Calculated properties

tetragonal Ga3In2Bi5 (space group I-4m2, tetragonal), +2.4% biaxial strain in the (100) plane, other dimensions held by optB88-vdW → density of states within about 0.2 eV of the Fermi energy 0.168 states/eV per atom
cubic Ca2AgCd (space group Fm-3m, cubic) by HSE12s → compression modulus 32 GPa